Simulation summary

formula, system, method, remark, result
HfF4 (-111), "reaction HfH3* + F* + SiH4(g) → HfH4* + SiH3F(g) at a top Hf atom (originally bonded to 6 F), in-plane supercell area: 1.78 nm2", rev-vdW-DF2//r2SCAN+rVV10, not checked against measurements, reaction energy of the ligand's uptake 1.04 eV
m-HfO2, "C-Y pair (C_O–Y_Hf), charge +2, spin 1/2, on the O site with 3 Hf at a mean 2.08 Å, about C1 symmetry, nucleus: Hf with 7 O at 2.09 to 2.20 Å, 2.92 Å from the atom with the most spin", PBEsol on HSE06 geometries, the isotropic part lacks core polarization, isotropic ¹⁷⁷Hf hyperfine coupling a 22.3 MHz; axial ¹⁷⁷Hf hyperfine coupling b (A∥ = a + 2b) 2.49 MHz
"Si0.5Ge0.5(100)-(2×1), with one Cl on each dimer atom", "Si atom (in H2ISi; bonded to 2 H and I, and to Cl of the surface) of reacted SiH2I2 (split into ClH2ISi (with Cl from the slab, with no bond to the surface) and I (on Ge)), coverage 0.82 per nm²", PBEsol ΔSCF on r2SCAN+rVV10 geometries, "its lab check passed, but had no case like this; one random arrangement of the alloy; other products may be lower", "core-level Si 2p3/2 binding energy (from the vacuum level of the adsorbate-free surface, calibrated to one measured line) 107.17 eV; core-level Si 2p3/2 binding-energy shift (relative to the substrate's own line) 1.80 eV"
m-ZrO2 (space group P21/c) with uncompensated oxygen vacancies at 3.12% of oxygen sites, "epitaxially constrained to the polar phase's +2% biaxially strained (111) plane, in its own most stable orientation, Zr32O62 cell", HSE06 on r2SCAN+rVV10 geometries, not checked against measurements, highest filled level relative to the polar Pca21 film's (aligned at the anions) 0.48 eV; lowest empty level relative to the polar Pca21 film's (aligned at the anions) 0.00 eV